Within r2SCAN+rVV10 with HSE06 band edges, interstitial As in zinc-blende InP [F-43m] (with the pure elements as reservoirs) (remark: a lower state may be missing; the guest may have taken a host atom's site; not checked against measurements) is found to have a formation energy for E_F in the middle of the band gap of 3.06 eV and a q minimizing the formation energy E_f(q) at E_F = E_g/2 above the VBM of 1 e.
Within DD-r2SCAN + one-dimensional multiphonon theory with HSE06 coupling, interstitial H in HfSiO4 [I41/amd] (net spin 1 μB at charge 0 and 0 μB at charge -1) (remark: one charge is never the lowest (negative U); one vibration describes it poorly; from an extrapolated curve; such values missed their lab check badly, and real capture can be far faster) is found to have a direct multiphonon electron capture cross-section at 300 K, charge state 0 of 4.8e-17 cm².